DFT results

crystal	symmetry	method	remark	energy relative to the Cmm2 order [meV/atom]
Nb4CN3	Cm, #8	SCAN	doubtful: it includes the strain energy of another functional's geometry	-1.591
TaLi3Se2Te2	F-43m, #216	PBE	doubtful: it includes the strain energy of another functional's geometry	3.198